Calculated properties

At the r2SCAN meta-GGA level, BaTiTa3Nb4O14 (space group Pmc21) shows a magnetic moment of 0.00 μB per atom.

According to r²SCAN+rVV10, Hf2ON2 (space group P1) has a magnetic moment of 0.00 μB per atom.